Computed values

Within r²SCAN+rVV10, a (11-20) slab of Sn4AuNi2 (R-3m) (4.2-Å-thick slab) is found to have a specific surface energy of 1.06 J/m2.

A (0001) slab of Al2Ti6O (P-3m1) (9.3-Å-thick slab) was studied in SCAN+rVV10 (remark: doubtful: it includes the strain energy of another functional's geometry), where its specific surface energy equals 2.57 J/m2.

Within r²SCAN+D3(BJ)-ATM, the (11-20) surface of MgCu2Se2 (R-3m) (15.7 Å film) is found to have a specific surface energy of 0.68 J/m2.

Within DFT (LDA), a (11-20) slab of Al4PAs3 (P3m1) (7.9-Å-thick slab) (remark: doubtful: it includes the strain energy of another functional's geometry) is found to have a specific surface energy of 0.88 J/m2.

A (11-20) slab of GaSiO3 (P-31m) (7.0-Å-thick slab) was studied in DFT-PBEsol, where its specific surface energy equals 1.22 J/m2.

Within DFT-PBEsol, a (001) slab of GaSb (P42/mnm) (6.5-Å-thick slab) is found to have a specific surface energy of 0.49 J/m2.

Within DFT-HSE06, a (10-10) slab of Al3Cu3Ni2 (P-62m) (16.8-Å-thick slab) (remark: doubtful: it includes the strain energy of another functional's geometry) is found to have a specific surface energy of 1.99 J/m2.

A (11-20) slab of VScB4 (P6/mmm) (4.5-Å-thick slab) was studied in HSE12 (remark: doubtful: it includes the strain energy of another functional's geometry), where its specific surface energy equals 3.59 J/m2.

The (110) surface of La4AgAl (P4/mmm) (10.9 Å film) was studied in DFT-HSE06 (remark: doubtful: it includes the strain energy of another functional's geometry), where its specific surface energy equals 0.72 J/m2.

Within DFT-HSE06, a (11-20) slab of Ni3Pd (R-3m) (6.4-Å-thick slab) (remark: doubtful: it includes the strain energy of another functional's geometry) is found to have a specific surface energy of 1.48 J/m2.

A (101) slab of TiY8 (I4/mmm) (8.8-Å-thick slab) was studied in optPBE-vdW (remark: doubtful: it includes the strain energy of another functional's geometry), where its specific surface energy equals 1.08 J/m2.

Within TPSS, a (100) slab of Sn2BaTe3 (C2/c) (14.0-Å-thick slab) (remark: doubtful: it includes the strain energy of another functional's geometry) is found to have a specific surface energy of 0.21 J/m2.

Within DFT-PBEsol, the (11-20) surface of CaPtAl2 (R3m) (8.6 Å film) is found to have a specific surface energy of 1.26 J/m2.

Within SevenNet-l3i5 (machine-learned potential), a (111) slab of vacancy-ordered double perovskite TiK2Cl6 (22.5-Å-thick slab) is found to have a specific surface energy of 0.04 J/m2.

Within WC, a (10-11) slab of CoMgO3 (R-3) (8.1-Å-thick slab) (remark: doubtful: it includes the strain energy of another functional's geometry) is found to have a specific surface energy of 1.96 J/m2.

Within GAM, the (010) surface of Au3In5Sb (Imm2) (13.9 Å film) (remark: doubtful: it includes the strain energy of another functional's geometry) is found to have a specific surface energy of 0.23 J/m2.